Ag₃Au(0 0 1) surface (space group Cmcm), 7.1 Å thick layer by BLYP => calculated band gap 0.00 eV
TaHfSi, (100)-oriented film, thickness ≈ 11 Å, indices referred to the ordered cell by DFT (r2SCAN) => work function 4.23 eV
CoBiAsO5 (space group P-1), neutral Li interstitial, 32-atom cell by DFT-PBEsol => calculated gap between filled and empty levels 0.000 eV
Cu₂NiMn(1 0 0) surface (space group I4/mmm), 5.3 Å thick layer by hybrid DFT (HSE06) => work function 4.03 eV
Ni₂Pt(1 0 0) surface (space group C2/m), 11.6 Å thick layer by DFT (r2SCAN) => mean distance to the nearest neighbour 2.512 Å, distance between the film's outermost nuclei 10.20 Å, shortest distance between two atoms 2.455 Å
FeCrSi(1 1 0) surface (space group F4̄3m), 9.4 Å thick layer by SevenNet-0 (machine-learned potential) => surface energy 1.82 J/m2
layered lithium niobite, scandium incorporated on the niobium sublattice (Sc_Nb), substitution level 1/8 by DFT (LDA) => calculated widest gap near the Fermi level 1.018 eV, calculated gap between filled and empty levels 0.000 eV
GaZn₃Ag₄Ba₂ (space group P4̄m2) by r2SCAN+SOC => density of states within about 0.4 eV of the Fermi level 0.501 states/eV per atom
HgTl₂Br₄ (space group C2/m) by AM05 (remark: doubtful: it relaxed to a cell whose proportions differ from the given one's by over 8%) => energy of formation -0.86 eV/atom
Al4Zr2C5 (space group R-3m), Fe substituting for Al (site 2 of 2), 1 in 12 by DFT-PBEsol => density of states within about 0.4 eV of the Fermi level 0.177 states/eV per atom
Cu₂Ni₇ (space group P3̄1m) by DFT-PBEsol => net moment 0.39 μB/atom
ScBr₂I (space group C2/m), zirconium incorporated on the scandium sublattice (Zr_Sc), substitution level 1/8 by DFT (r2SCAN) => calculated widest gap near the Fermi level 2.091 eV, calculated gap between filled and empty levels 0.650 eV
Mn2CoSn (space group F-43m), Fe substituting for Sn, 25% Fe by rev-vdW-DF2 => density of states within about 0.4 eV of the Fermi level 0.772 states/eV per atom, spin polarisation near the Fermi level 42.74 %, net spin moment of the cell 16.05 μB, largest spin moment on one atom 3.214 μB
MnY₂Se₄ (space group Fd3̄m) by PET-OMat-S (machine-learned potential) => volume 27.9 Å³/atom
Rh₂RuZr₃(101̄0) surface (space group P3̄m1), 15.9 Å thick layer by DFT-PBEsol => density of states within about 0.2 eV of the Fermi level 0.784 states/eV per atom
gamma-Y2Si2O7 (space group P21/c), Ga substituting for Si, 1 in 8 by r2SCAN+D3(BJ)-ATM => substitution energy 6.16 eV